1. cubic Nd6Mg23Si (Fm-3m): r²SCAN formation enthalpy -0.17 eV atom⁻¹
2. orthorhombic LuHf2IrGeAs (Pmmn), (0 0 1) slab, slab: large: RPBE adsorption energy of OH calculated with the RPBE functional -0.51 eV
3. MgMo6S8 (P1): r²SCAN formation enthalpy -0.91 eV atom⁻¹
4. tetragonal Y2GeWO8 (I-4m2): r²SCAN net magnetization 0.00 μB/atom
5. monoclinic NiPd2Si3 (P21/c), (1 0 0) slab: the study of adsorption in HSE06+D4 (starting from r2SCAN's structures) HSE06-D4 adsorption energy of CO -0.63 eV
6. Mg2Ti3Pd17Au6 (P4/mmm): r²SCAN bulk modulus B 167 GPa
7. cubic IrSi2 (Fm-3m): r²SCAN modulus of rigidity 28 GPa, Young's modulus 81 GPa
8. orthorhombic Co3B (Pnma), (0 2 1) slab: r²SCAN E_surf 2.70 J m⁻²
9. HfZrO4 (I-4m2): r²SCAN cell volume per atom 14.2 Å³/atom
10. monoclinic Cs3Ta2As4O12Cl (P21/m): r²SCAN net magnetization 0.00 μB/atom
11. rhombohedral B2C3N6 (R-3c): HSE06 formation enthalpy -0.10 eV atom⁻¹
12. cubic Ta3Al3C (Fd-3m): r²SCAN area-weighted mean surface energy from the Wulff construction 2.19 J m⁻², surface area fraction of the dominant form on the equilibrium crystal shape 44 %, flatness of the equilibrium crystal shape 1, crystal elongation from the Wulff construction 1, Wadell sphericity of the Wulff polyhedron 0.96, 5 nm particle formation energy -0.215 eV atom⁻¹